zinc-blende AlAs [F-43m], interstitial Ru by DFT-HSE06 (remark: a lower state may be missing; less sure for a partly filled d or f shell; this method missed its lab check) → double donor level (+2/+1) above Ev 0.47 eV, double donor level (+2/+1) below Ec 1.62 eV, donor level (+1/0) above Ev 0.98 eV, donor level (+1/0) below Ec 1.11 eV